* Cu2HfSn (P63/mmc): r²SCAN bandgap calculated with spin–orbit coupling (SOC) 0.00 eV
* PdTeO4 (Pbcn): r²SCAN C11 217 GPa, C12 142 GPa, C13 130 GPa, C22 257 GPa, C23 108 GPa, C33 243 GPa
* Cs4TlCa3Br12 (Im-3m): r²SCAN+rVV10 electron occupation of the 5p subshell per cesium atom 6.0, occupied Cs 5p band center relative to the valence band maximum -7.89 eV, electron occupation of the 6s subshell per thallium atom 1.5, occupied Tl 6s band center relative to the valence band maximum -4.83 eV, electron occupation of the 6p subshell per thallium atom 1.2, electron occupation of the 4p subshell per bromine atom 5.7
* FeSb2F8 (P-1): r²SCAN+U+rVV10 largest spin magnetic moment in an atom-centered sphere 3.45 Bohr magnetons
* Ce2Ir7 (R-3m): r²SCAN bulk modulus 234 GPa
* La2CrVS6 (P21/c): r²SCAN theoretical bandgap 0.4 eV
* Zr2GaAl2 (Fdd2): r²SCAN C_abs/V of a small sphere in water (400–700 nm) 13 μm²/μm³, C_abs/V of a small sphere in water (700–1350 nm) 4.9 μm²/μm³
* DyNiIn (P-62m): r²SCAN interband imaginary permittivity ε″ at 3 eV 15, interband imaginary permittivity ε″ at 5 eV 6.1
* AlPSe4 (P-42c): GW (G₀W₀@r²SCAN) theoretical lowest direct bandgap 3.29 eV, quasiparticle renormalization factor Z at the VBM 0.76, quasiparticle weight at the conduction band minimum 0.78, bandgap calculated with spin–orbit coupling (SOC) 3.03 eV, theoretical min. direct gap (incl. SOC) 3.25 eV
* Sc4Pt2Au (R-3m): r²SCAN spectral reflectance R(λ) at 450 nm 25 %, spectral reflectance R(λ) at 550 nm 44 %, spectral reflectance R(λ) at 633 nm 57 %, spectral reflectance R(λ) at 650 nm 58 %
* MgIn14Bi (Amm2): r²SCAN V/N 26 Å^3/atom
* TiNi2Ga5 (I4/mmm): r²SCAN interband ε_2 averaged over 800–2500 nm 33